DFT results

Q: What does GGA-PBEsol give for a neutral Hg vacancy in HgZnO2 in R3m (28-atom cell, from the pure elements)?
A: The formation energy is 2.72 eV.

Q: What does r²SCAN+rVV10 give for a freestanding sheet of Bi3SbTe6 in Pm (1 layer) (remark: doubtful)?
A: The CBM depth below vacuum is 4.34 eV.

Q: What does r²SCAN give for Pt2Mo-type VNi2(010) surface (3.6 Å film) (remark: doubtful: it includes the strain energy of another functional's geometry)?
A: The specific surface energy is 2.94 J m⁻².

Q: What does GGA-PBEsol give for the (010) surface of AuAl in P21/m (3.5 Å film)?
A: The vacuum work function is 4.25 eV.

Q: What does GGA-PBE give for a freestanding sheet of InGaSe2 in R3m (2 layers) (remark: doubtful)?
A: The VBM depth below vacuum is 5.75 eV.

Q: What does LDA give for a neutral O vacancy (3-fold site) in H2FeSO5 in C2/c (36-atom cell)?
A: The net spin magnetization integrated over the cell is 16 Bohr magnetons and the maximum local spin moment is 3.604 Bohr magnetons.

Task: estimate the rev-vdW-DF2 result for a sheet of CrOBr.
Answer: VBM depth below vacuum 5.37 eV

Task: estimate the r²SCAN result for the (11-20) surface of Sc2OSeTe in R3m (3.7 Å film).
Answer: theoretical minimum direct energy gap 1.761 eV